First-principles data

| Crystal | Space group | Functional | Incompressibility [GPa] |
|---|---|---|---|
| yttrium scandium selenide (Y$_3$ScSe$_4$) | Cmmm | DFT (r2SCAN) | 85 |